Simulation summary

crystal	symmetry	case	method	remark	result
Al2In3PSb4	R3m	-	GAM	-	min. optical phonon freq. at Γ (imag. as negative) 30.35 cm⁻¹
Al3InN4	P3m1	-	PBEsol	-	volume per atom 11.6 Å³/atom
Sr2Sb2O7	Imma	-	PBEsol	without LO-TO splitting	ω_max(Γ) 744 cm⁻¹
Sc2SrBaS6	Cm	-	optB88-vdW	-	volume per atom 25.6 Å³/atom
V5Ta	Cmmm	-	PBEsol	doubtful	resistivity ρ at 300 K 37.7 micro-ohm cm
SnSi5C6	P1	-	HSE06	-	hole effective mass (harmonic mean over directions) 0.426 m₀; alloy formation enthalpy from the Imm2 parent compounds SiC and SnC 61.51 meV/atom
MgZrSi	P-6m2	with the lattice vectors of ZrZnSi	LDA	-	DOS near EF (about ±0.2 eV) 0.170 states/eV per atom; mean magnitude of the group velocity on the Fermi surface 4.440 10⁵ m/s
TiVP	Pmmn	-	vdW-DF-cx	-	DOS near EF (about ±0.2 eV) 0.630 states/eV per atom